Computed values

crystal & symmetry & case & functional & result \\
\hline
ZrTiSi & No. 129 & - & PBEsol & formation energy -0.8 eV/atom \\
ScAuAg & I4mm & +2% uniaxial strain along [110] & PBEsol & volume 18 Å³/atom \\